r2SCAN+rVV10 run on SiH3(NiPr2)/α-quartz SiO2(0001), geminal silanol density 9.7 nm⁻², not dissociated, surface concentration 0.70E14 cm-2 finished: deformation energy of the surface = 0.37 eV, deformation energy of the adsorbate = 0.09 eV, interaction energy of the deformed adsorbate and surface = -1.16 eV, nonlocal dispersion term of the adsorption energy = -0.41 eV
r2SCAN+rVV10 run on OH adsorbed on the fluorinated wurtzite ZnO(10-10) surface with a surface F density of 11.9 nm⁻², not dissociated, surface concentration 0.75E14 cm-2 (remark: the gap nearly closes, so it's sensitive to the cell and method; the surface is metastable, as it has a lower form; a bond of the surface opens) finished: deformation energy of the surface = 2.79 eV, deformation energy of the adsorbate = 0.01 eV, interaction energy of the deformed adsorbate and surface = -4.44 eV, nonlocal dispersion term of the adsorption energy = -0.21 eV, zero-point energy change on adsorption = 0.16 eV, highest harmonic wavenumber of the adsorbate = 3716 cm-1
r2SCAN+rVV10 run on SF4 adsorbed on TiN(111), with a full layer of NH in the places of the next N, coverage 1.08 per nm², intact (remark: an idealized termination) finished: deformation energy of the surface = 0.04 eV, deformation energy of the adsorbate = 0.09 eV, interaction energy of the deformed adsorbate and surface = -0.54 eV, nonlocal dispersion term of the adsorption energy = -0.22 eV, zero-point energy change on adsorption = -0.02 eV, highest harmonic wavenumber of the adsorbate = 741 cm-1
r2SCAN+rVV10 run on Zr(NEtMe)4 adsorbed on a free sheet of graphene, coverage 0.77 per nm², intact finished: deformation energy of the surface = 0.00 eV, deformation energy of the adsorbate = 0.07 eV, interaction energy of the deformed adsorbate and surface = -0.82 eV, nonlocal dispersion term of the adsorption energy = -0.63 eV
r2SCAN+rVV10 run on C2H2 adsorbed on the clean NiSi(010) surface, indexed in the Pnma setting with b shortest, not dissociated, surface concentration 0.89E14 cm-2 (remark: the thin slab distorts; the surface is metastable, as it has a lower form) finished: deformation energy of the surface = 0.25 eV, deformation energy of the adsorbate = 2.89 eV, interaction energy of the deformed adsorbate and surface = -6.23 eV, nonlocal dispersion term of the adsorption energy = -0.20 eV, zero-point energy change on adsorption = 0.11 eV, highest harmonic wavenumber of the adsorbate = 3098 cm-1
r2SCAN+rVV10 run on O2 adsorbed on aminated monoclinic HfO2(001), with 3.8 bridging NH2 and 3.8 bridging OH per nm², not dissociated, surface concentration 0.95E14 cm-2 (remark: the surface is metastable, as it has a lower form) finished: deformation energy of the surface = 0.00 eV, deformation energy of the adsorbate = 0.00 eV, interaction energy of the deformed adsorbate and surface = -0.21 eV, nonlocal dispersion term of the adsorption energy = -0.13 eV, zero-point energy change on adsorption = 0.02 eV, highest harmonic wavenumber of the adsorbate = 1610 cm-1
r2SCAN+rVV10 run on WCl5(ads) on freestanding ML-MoS2, not dissociated, surface concentration 0.72E14 cm-2 finished: deformation energy of the surface = 0.00 eV, deformation energy of the adsorbate = 0.00 eV, interaction energy of the deformed adsorbate and surface = -0.47 eV, nonlocal dispersion term of the adsorption energy = -0.36 eV, zero-point energy change on adsorption = 0.01 eV, highest harmonic wavenumber of the adsorbate = 420 cm-1
r2SCAN+rVV10 run on F2 adsorption on Si(100)-2×1 with a single F on each atom of every dimer, not dissociated, surface concentration 0.85E14 cm-2 (remark: at best metastable, as a reacted form is lower in r2SCAN+rVV10) finished: deformation energy of the surface = 0.00 eV, deformation energy of the adsorbate = 0.01 eV, interaction energy of the deformed adsorbate and surface = -0.24 eV, nonlocal dispersion term of the adsorption energy = -0.12 eV, zero-point energy change on adsorption = 0.01 eV, highest harmonic wavenumber of the adsorbate = 839 cm-1
r2SCAN+rVV10 run on SiH4 adsorbed on bare θ-TaN(0001), ending in Ta, not dissociated, surface concentration 1.12E14 cm-2 (remark: the surface is metastable, as it has a lower form; at best metastable, as a reacted form is lower in r2SCAN+rVV10) finished: deformation energy of the surface = 0.10 eV, deformation energy of the adsorbate = 1.89 eV, interaction energy of the deformed adsorbate and surface = -5.29 eV, nonlocal dispersion term of the adsorption energy = -0.28 eV, zero-point energy change on adsorption = -0.02 eV, highest harmonic wavenumber of the adsorbate = 2224 cm-1
r2SCAN+rVV10 run on SiH2 adsorbed on the bare (0001) facet of Co, not dissociated, surface concentration 1.19E14 cm-2 finished: deformation energy of the surface = 0.09 eV, deformation energy of the adsorbate = 0.25 eV, interaction energy of the deformed adsorbate and surface = -4.43 eV, nonlocal dispersion term of the adsorption energy = -0.24 eV, zero-point energy change on adsorption = 0.11 eV, highest harmonic wavenumber of the adsorbate = 2195 cm-1
r2SCAN+rVV10 run on EtSH adsorbed on bare CoSi2(111), ending in a Si-Co-Si trilayer, coverage 0.91 per nm², intact finished: deformation energy of the surface = 0.36 eV, deformation energy of the adsorbate = 0.03 eV, interaction energy of the deformed adsorbate and surface = -1.58 eV, nonlocal dispersion term of the adsorption energy = -0.31 eV
r2SCAN+rVV10 run on PH3 adsorbed on fluorinated β-Ga2O3(010), with 2.9 terminal F and 8.7 bridging F per nm², coverage 0.73 per nm², intact (remark: the surface is metastable, as it has a lower form; a bond of the surface opens) finished: deformation energy of the surface = 0.77 eV, deformation energy of the adsorbate = 0.23 eV, interaction energy of the deformed adsorbate and surface = -2.47 eV, nonlocal dispersion term of the adsorption energy = -0.16 eV, zero-point energy change on adsorption = 0.13 eV, highest harmonic wavenumber of the adsorbate = 2542 cm-1
r2SCAN+rVV10 run on pyrrole adsorbed on bare Rh(111), not dissociated, surface concentration 1.01E14 cm-2 finished: deformation energy of the surface = 0.33 eV, deformation energy of the adsorbate = 1.35 eV, interaction energy of the deformed adsorbate and surface = -4.06 eV, nonlocal dispersion term of the adsorption energy = -0.61 eV
r2SCAN+rVV10 run on SiH2Cl2 adsorbed on Si0.5Ge0.5(100), with OH on each dimer's Si and H on its Ge, on alternate sides of the row, coverage 0.82 per nm², intact (remark: one random arrangement of the alloy) finished: deformation energy of the surface = 0.06 eV, deformation energy of the adsorbate = 0.07 eV, interaction energy of the deformed adsorbate and surface = -0.64 eV, nonlocal dispersion term of the adsorption energy = -0.25 eV, zero-point energy change on adsorption = 0.03 eV, highest harmonic wavenumber of the adsorbate = 2311 cm-1
r2SCAN+rVV10 run on EtOH adsorbed on amorphous Al2O3 with 7.2 F per nm², not dissociated, surface concentration 0.90E14 cm-2 (remark: one small patch, and a learned potential made the glass; the surface is metastable, as it has a lower form) finished: deformation energy of the surface = 0.45 eV, deformation energy of the adsorbate = 0.07 eV, interaction energy of the deformed adsorbate and surface = -2.22 eV, nonlocal dispersion term of the adsorption energy = -0.21 eV
r2SCAN+rVV10 run on RuO4 on an a-InGaZnO4 surface with an OH density of 6.9 nm⁻², not dissociated, surface concentration 0.86E14 cm-2 (remark: one small patch, and a learned potential made the glass; the surface is metastable, as it has a lower form) finished: deformation energy of the surface = 0.24 eV, deformation energy of the adsorbate = 0.28 eV, interaction energy of the deformed adsorbate and surface = -1.44 eV, nonlocal dispersion term of the adsorption energy = -0.37 eV, zero-point energy change on adsorption = 0.02 eV, highest harmonic wavenumber of the adsorbate = 972 cm-1